| formula | space group | functional | surface energy γ [J/m2] |
|---|---|---|---|
| (012) Zr3TiO8 surface | P2_1/c, #14 | r2SCAN+rVV10 | 1.57 |